First-principles data

[ωB97M(2) with measured sublimation enthalpies] reaction Ir(C2H4)2Cp(g) + 1/4 CH3OH(g) → Ir(s) + CpH(g) + 2 C2H4(g) + 1/4 CO(g) (remark: the same calculation in ωB97M-V missed its lab check): reaction enthalpy at 298 K = 1.14 eV
[ωB97M(2) with measured sublimation enthalpies] the reaction RuO4(g) + 4 CH3CH2OH(g) → Ru(s) + 4 CH3CHO(g) + 4 H2O(g) (remark: the same calculation in ωB97M-V missed its lab check): reaction enthalpy at 298 K = -4.34 eV
[ωB97M-V with measured sublimation enthalpies] reaction MoH2Cp2(g) + 7 CH3OH(g) → Mo(s) + 7 CO(g) + 10 CH4(g) (remark: this method missed its lab check): reaction enthalpy at 298 K = -4.13 eV
[CCSD(T) with measured sublimation enthalpies] reaction Rh(C2H4)2(acac)(g) + 3/4 CH3OH(g) → Rh(s) + 2 C2H4(g) + 3/2 C2H2(g) + 11/4 CO(g) + 7/2 H2(g), acac: acetylacetonate: reaction enthalpy at 298 K = 5.64 eV